Calculated properties

We ran r²SCAN+U+rVV10 on C4H6MnO6 (space group P212121) and found that its elastic shear modulus is 12.8 GPa, its Young's modulus is 33.8 GPa, its Poisson's coefficient ν is 0.33, its density is 2.15 g/cc, its bulk modulus −V(∂P/∂V) is 30.7 GPa and its universal anisotropy index A^U is 0.89.
We ran DFT-r2SCAN on CrWNb₂ (space group P4/mmm) and found that its average QTAIM charge of Nb is 0.53 e, its average QTAIM charge of W is -0.78 e and its average QTAIM charge of Cr is -0.27 e.
We ran DFT-r2SCAN on In₂Au₄Ca₃ (space group C2/m) and found that its plasma frequency is 4.21 eV, its Fermi velocity vF (rms) is 5.55 ×10⁵ m/s, its bulk resistivity × electron mean free path is 17.3 ×10⁻¹⁶ Ω m², its min. plasma freq. is 3.00 eV, its maximum plasma frequency is 5.27 eV and its ρλ product along the best axis is 11.2 ×10⁻¹⁶ Ω m².
When C₂H₈Cl₅Hg₂N (space group P2₁/c) is calculated with r²SCAN+rVV10, the single-crystal elastic constant C44 is 6.0 GPa, the single-crystal elastic constant C55 is 5.8 GPa, the single-crystal elastic constant C66 is 5.3 GPa, the single-crystal elastic constant C15 is -1.3 GPa, the single-crystal elastic constant C25 is -0.7 GPa and the single-crystal elastic constant C35 is 3.6 GPa.
When In₃CuPt₂Y₃ (space group P6̄2m) is calculated with DFT-r2SCAN, the absorptive part of the interband relative permittivity at 0.5 eV is 19, the absorptive part of the interband relative permittivity at 0.75 eV is 17, the absorptive part of the interband relative permittivity at 1 eV is 24, the absorptive part of the interband relative permittivity at 1.25 eV is 37, the absorptive part of the interband relative permittivity at 1.5 eV is 30 and the absorptive part of the interband relative permittivity at 2 eV is 18.
When Cs2Ag2VTe4 (space group C222) is calculated with r²SCAN+rVV10, the formation energy is -0.69 eV per atom.
When Rh₄MnSc₃ (space group P4/mmm) is calculated with DFT-r2SCAN, the theoretical electronic band gap is 0.00 eV.
When ZrRh4Si2 (space group Pnma) is calculated with DFT-r2SCAN, the 4d orbital population per Zr atom (occupied states) is 2.9, the Zr 4d-band center vs. EF (occupied states) is -3.14 eV, the 4d orbital population per Rh atom (occupied states) is 8.4, the Rh 4d-band center vs. EF (occupied states) is -3.22 eV, the 3p orbital population per Si atom (occupied states) is 2.7 and the Si 3p-band center vs. EF (occupied states) is -4.69 eV.
We ran r²SCAN+rVV10 on Sr4SbAt5 (space group C2/m) and found that its 5s orbital population per Sb atom (occupied states) is 1.8, its antimony 5s band centre (filled states only, valence band top at zero) is -7.65 eV, its 5p orbital population per Sb atom (occupied states) is 5.0, its antimony 5p band centre (filled states only, valence band top at zero) is -0.65 eV, its 6p orbital population per At atom (occupied states) is 5.7 and its astatine 6p band centre (filled states only, valence band top at zero) is -2.66 eV.
We ran DFT-r2SCAN on SnPd₂BaAs (space group P4/nmm) and found that its electronic density of states at the Fermi level N(EF) is 0.51 per eV per atom.
We ran DFT-r2SCAN on Y₆Ge₂PS₃ (space group C2/m) and found that its ρλ along the worst axis is 40.3 ×10⁻¹⁶ Ω m².
We ran DFT-r2SCAN on LiAg3Ir2O6 (space group C2/m) and found that its local magnetic moment on Ir is 0.45 μ_B.